DFT results

Crystal & Symmetry & Case & Method & Remark & Binding energy E$_b$ of the defect pair (negative for attraction) [eV] \\
\hline
LuGaB2O5N & P1 & close pair & MACE-MPA-0 (machine-learned potential) & - & 0.409 \\
orthorhombic Hf$_6$Ta$_4$Ga$_5$Ge & Amm2, No. 38 & far pair & PET-OMat-S (machine-learned potential) & - & 0.004 \\
monoclinic Y$_4$Zn$_2$Ge$_2$AsN$_7$ & Pm, No. 6 & far pair & r²SCAN & - & 1.170 \\
monoclinic Zn$_2$Au$_{10}$Ga$_9$Sb$_9$ & Cm, No. 8 & middle pair & GGA-PBEsol & doubtful: the reference from which the result counts may be unsound & 0.000 \\
monoclinic Ca$_2$Rh$_2$In$_7$Sn & Cm, No. 8 & far pair & PET-OMAD-S (machine-learned potential) & doubtful: the cell, or its vacuum, may be too small for this result & -0.052 \\
triclinic Sn$_2$Si$_6$C$_2$Ge$_5$P & P1, No. 1 & close pair & HSE & doubtful: it includes the strain energy of another functional's geometry & 0.159 \\
triclinic Hg$_{13}$Bi$_2$Se$_9$Te$_6$ & P1, No. 1 & close pair & PET-MAD-S 1.6 (machine-learned potential) & - & 0.347 \\
triclinic Mg$_2$Cu$_4$Si$_2$S$_2$SbTe$_5$ & P1, No. 1 & middle pair & GGA-PBEsol & - & -0.010 \\
hexagonal V$_7$PbAl$_4$C$_4$ & P$\bar{6}$m2, No. 187 & middle pair & GGA-PBEsol & doubtful & 0.229 \\
rhombohedral Mg$_2$Cd$_4$Zn$_2$PTe$_7$ & R3m, No. 160 & middle pair & vdW-DF2 & doubtful: it includes the strain energy of another functional's geometry & -0.108 \\
Y7AuO12 & C2/c & far pair & GAM & doubtful: it includes the strain energy of another functional's geometry & 0.007 \\
Mg2Nb16C9 & Cm & far pair & r²SCAN+rVV10 & doubtful & -0.166 \\